Mn substituting for Al at the Σ5 (210)[001] symmetric tilt grain boundary in RuAl with the CsCl structure, most stable site, solute coverage of 1 atom per 1.19 nm² / DFT-r2SCAN / shortest Mn-Ru distance from the solute 2.57 Å / shortest Mn-Al distance from the solute 2.74 Å / Bader charge of the Mn solute 0.71 e / Hirshfeld magnetic moment of the Mn solute 3.36 μB / Voronoi volume of the Mn solute 14.3 Å³